AlN (aluminum nitride), phosphorus on the aluminum site, charge -1, spin 1/2, about Cs symmetry, nucleus: N with 3 Al at 1.82 to 1.83 Å, 2.52 Å from the atom with the most spin by r2SCAN on HSE06 geometries (remark: this charge is never the stable one) => quadrupolar coupling constant C_Q for nitrogen-14 0.72 MHz, spin density integrated over the atom's Voronoi cell 0.174 electrons